1. GaAlS₂Se (010) surface (Cm), slab thickness = 5.6 Å: r2SCAN+rVV10 (remark: doubtful: the cells may differ in a second way, such as a distortion that only some of them made, so their differences needn't come from the stated change) ionization energy 6.48 eV
2. Mo2SSe3 (Pmc21), sheet, 1 layer: LDA (remark: doubtful) ionization energy 6.01 eV
3. In₄AlP₄Sb (112̄0) surface (Cm), slab thickness = 8.4 Å: r2SCAN ionization energy 5.26 eV
4. BaSn2Te3 (Pmc21), (110) surface, 12.3 Å film: HSE06 ionization energy 5.02 eV
5. SiSn (Fmmm), (001) surface, 16.4 Å film, hydrogen-capped: HSE12s (remark: doubtful: this k-mesh is coarse for a metal) ionization energy 4.25 eV
6. LiMgN (110) surface (F4̄3m), slab thickness = 3.5 Å: TASK ionization energy 3.03 eV
7. HfTiSe₄ (C2/m), two-dimensional structure, layer count 2: HSE06+D3(BJ) ionization energy 5.76 eV
8. Cd₂HgTe₃ (010) surface (Imm2), slab thickness = 13.8 Å: PBEsol ionization energy 5.04 eV
9. InGa₃Se₃S, two-dimensional structure: HISS ionization energy 6.70 eV
10. BaMgAsF (100) surface (P4/nmm), slab thickness = 10.9 Å: N12-SX ionization energy 3.89 eV
11. CdHgSSe (100) surface (Pmn2₁), slab thickness = 10.6 Å: BEEF-vdW ionization energy 5.93 eV
12. layered LiRhO₂ (112̄0) surface, slab thickness = 9.1 Å: HSE06 ionization energy 4.97 eV